Compound & Functional & Al-F separation at the saddle point for the dissociating bond [angstrom] & Magnitude of the imaginary vibrational wavenumber at the saddle point, slab kept rigid [cm^-1] & ZPE difference between transition state and initial state [eV] \\
\hline
formation of Al(CH3CH(CH2)CH3)2* and F* from Al(CH3CH(CH2)CH3)2F* on the Ni2Al3(10-11) slab terminated by Al atoms & rev-vdW-DF2 & 3.46 & 30 & -0.03 \\